Computed values

HfSnTe4 in P-3m1 / r2SCAN+rVV10 / volume per atom 32.1 Å³/atom
Ge2SrZn2 in I4/mmm / PBE / volume per atom 21.0 Å³/atom